DFT results

Cu4Au4In in Cm by PET-MAD-S 1.6 (machine-learned potential) => ΔHf -0.03 eV per atom
chalcopyrite AgAlS2 by PBEsol => polycrystalline shear modulus in the Voigt-Reuss-Hill approximation 20.91 GPa, VRH Young's modulus 57.39 GPa, second-order elastic constant C11 95.52 GPa, second-order elastic constant C12 66.52 GPa, second-order elastic constant C13 65.29 GPa, second-order elastic constant C33 88.72 GPa
Y3Ag2Al in C2/m, No. 12 by HISS => calculated band gap 0.00 eV
(0001) Fe4Co3 surface in R-3m, No. 166, film thickness 5.7 Å by HSEsol (remark: doubtful) => DOS spin polarization near EF -20.71 %
(100) Cu8Se surface in I4/mmm, No. 139, film thickness 3.9 Å by r2SCAN (remark: doubtful) => DOS near EF (about ±0.2 eV) 0.286 states/eV per atom
Ca2Au4InAl3 in P-4m2, No. 115 by HSE06 => DOS near EF (about ±0.4 eV) 0.342 states/eV per atom
SnPb5S3Te2Se in Cm by MGGAC => threshold energy for strong absorption (10 per micrometer) 1.743 eV, reflectivity at 589 nm 45.29 %, refractive index at 589 nm 4.874, extinction coefficient at 589 nm 1.065, refractive index at 193 nm 1.075, extinction coefficient at 193 nm 1.736
(11-20) LiNbO2 surface in R3m, No. 160, film thickness 8.7 Å by HISS+SOC => calculated band gap 1.15 eV
Ta5Mo3 in C2/m, No. 12, Nb_Ta center (site 3 of 3), substituted fraction x = 1/15 by HSE06 => DOS near EF (about ±0.4 eV) 0.641 states/eV per atom
ZrMoGe in Pnma, No. 62 by TM (remark: doubtful: it includes the strain energy of another functional's geometry) => ΔHf -0.72 eV per atom
Zr7TiO4 in P3m1, No. 156 by PBEsol => ΔHf -1.85 eV per atom
Sr2B2S5 in P1, No. 1, neutral B_S center (site 3 of 5), 36-atom cell, μi = μi(pure element) by PBEsol => formation energy 5.42 eV